r2SCAN gives Zr at the Σ11 symmetric tilt grain boundary of bcc Mo with boundary plane (332) and tilt axis [1-10] (substituting for Mo 0.7 Å from the boundary plane, one solute atom per 0.93 nm²) (remark: this method missed its lab check) an energy of the segregated solute minus that of the solute on a substitutional site in bulk Mo of 0.71 eV.